Computed values

## Ga⁺ + O + 2e⁻ channel of gas-phase GaO electron ionization
CCSD(T)//ωB97X-D3(BJ) results
remark: not checked against measurements
0 K thermochemical limit for the reaction: 10.11 eV

## gaseous InMe2I, name: iododimethylindium
ωB97M-V without VV10//ωB97X-D3(BJ) results
remark: not checked against measurements
static isotropic electronic polarizability α<sub>iso</sub>: 14.9 Å³

## NiSi<sub>2</sub> (Fm-3m, No. 225), glide on (111) with slip vector 1/2[1-10], interplanar spacing at the slip plane 1.58 Å, 2% biaxial tensile strain in the slip plane
PBEsol on r2SCAN geometries results
remark: not checked against measurements
γ<sub>us</sub> (normal and lateral relaxation): 874 mJ/m²

## gas-phase dissociative electron attachment e⁻ + nBu → CH3CH2CH2CH⁻ + H, parent molecule: butyl radical
r2SCAN-D4//ωB97X-D3(BJ) results
remark: not checked against measurements
0 K thermochemical limit for the reaction: 4.02 eV

## Fe on W's site beside an adatom of H in free-standing monolayer 2H-WSe2
rev-vdW-DF2 results
remark: the same atoms are lower as another defect; its spin or shape changed in this method; not checked against measurements
pairing energy (neutral defects, energy released on pairing): 1.48 eV

## CF<sub>3</sub>COOH on the Si(100)-(2×1):H surface, one H on every dimer atom, molecular adsorption, coverage 0.85 nm⁻²
rev-vdW-DF2//r2SCAN+rVV10 results
remark: not checked against measurements; at best metastable, as a reacted form is lower in r2SCAN+rVV10
electronic adsorption energy ΔE<sub>ads</sub>, exothermic negative: -0.31 eV

## the gas-phase protolysis Si(CH3)3(N(CH3)2) + HCl → SiCl(CH3)3 + HN(CH3)2
r2SCAN-D4//ωB97X-D3(BJ) results
remark: the same calculation in ωB97M-V missed its lab check on activation energies
singlet TS enthalpy relative to isolated reactants (T = 298 K): 5.9 kJ/mol

## amorphous-phase InGaZnO<sub>4</sub>, Ga atom (bonded to 4 O; 3.96 Å from the defect) at an O vacancy holding one H (charge -1; as H on metal; the missing O was bonded to 1 In and 3 Zn; nearest metals Zn at 1.7 Å, Zn at 1.9 Å, Zn at 2.6 Å, In at 3.1 Å and Ga at 3.3 Å)
LAK on r2SCAN geometries results
remark: such values missed their lab check; a learned potential made the glass; metals trap two of the electrons, and in HSE06 such forms are almost never as stable as charge +1
⁷¹Ga quadrupolar coupling constant C_Q: -19.7 MHz